Calculated properties

Task: estimate the r2SCAN meta-GGA result for Be2F8Rb3Tl [P-3m1].
Answer: m_e* (∥ ab) 1.5 m_e and m_e*[001] 7.2 m_e

Task: estimate the r2SCAN+U result for CrO7P2 [P-1].
Answer: electron effective mass m_e* along the b direction 1.5 m_e

Task: estimate the r2SCAN meta-GGA result for C2CuO6Rb [R-3].
Answer: m_e* (∥ ab) 10 m_e and m_e*[001] 43 m_e

Q: What does r2SCAN meta-GGA give for Cr2K2S6U [C2/m]?
A: The electron effective mass along [100] is 0.82 m_e, the electron effective mass m_e* along the b direction is 0.84 m_e and the effective electron mass along c* is 7.1 m_e.

Q: What does r2SCAN+U give for CsRb2UF6 [R3]?
A: The m_e* (∥ ab) is 0.60 m_e and the m_e*[001] is 0.55 m_e.

Task: estimate the r2SCAN meta-GGA result for AsPSnZn [Cc].
Answer: effective mass of electrons at an angle of 18° to the crystallographic c axis 0.064 m_e, electron effective mass m_e* along the b direction 0.069 m_e and conduction-band effective mass 18° off the bc-plane normal 0.077 m_e

Task: estimate the r2SCAN+rVV10 result for InLaMgTe3 [Cmcm].
Answer: electron effective mass along [100] 0.45 m_e, electron effective mass m_e* along the b direction 0.72 m_e and m_e*[001] 1.2 m_e

Task: estimate the r2SCAN+U result for Cr5O10P2 [P-1].
Answer: m_e* at 15° from a 9.0 m_e, conduction-band effective mass 21° off the ac-plane normal 21 m_e and electron effective mass m_e* at 15° to [11−1] 37 m_e